When a neutral Ru-site vacancy in tetragonal Ru2CuZn9 (P4/mmm) (48-site supercell, all Δμ = 0 relative to the elemental phases) is calculated with r2SCAN+SOC (remark: doubtful: it includes the strain energy of another functional's geometry), the defect formation energy is 0.7 eV. When a neutral O vacancy (next to 1 Li and 2 Ti) in LiScTi2O6 (Pmc21) (40-atom cell, from the pure elements) is calculated with DFT-PBEsol, the defect formation energy is 5.8 eV. When a neutral Al-site vacancy in tetragonal TiCoNi2Al4 (P4/mmm) (32-site supercell, all Δμ = 0 relative to the elemental phases) is calculated with SevenNet-0 (machine-learned potential), the defect formation energy is 1.7 eV. We ran r2SCAN+D3(BJ)-ATM on neutral interstitial Se in triclinic BaSc2Se4O12 (P-1) (38-site supercell, all Δμ = 0 relative to the elemental phases) (remark: doubtful: it includes the strain energy of another functional's geometry) and found that its defect formation energy is 2.4 eV. We ran DFT-PBEsol on a neutral Ti-on-Ba antisite (site 1 of 2) in Ba3Ti2MnO9 (P-3m1) (45-atom cell, from the pure elements) (remark: doubtful: the cell's symmetry or starting geometry may have kept it from a lower structure) and found that its defect formation energy is 4.6 eV. When a neutral Rh vacancy (14-fold site) in YRh4Ga2Al (R-3m) (32-atom cell, from the pure elements) is calculated with DFT-PBEsol, the defect formation energy is 2.1 eV. We ran vdW-DF3-opt1 on a neutral As-site vacancy in tetragonal RuAsO4 (I41md) (24-site supercell, all Δμ = 0 relative to the elemental phases) and found that its defect formation energy is 2.9 eV. When a neutral Mo-site vacancy (site 5 of 8) in monoclinic Mo8P5 (Pm) (26-atom cell, Mo-rich growth conditions) is calculated with DFT (LDA) (remark: doubtful: it includes the strain energy of another functional's geometry), the defect formation energy is 1.8 eV.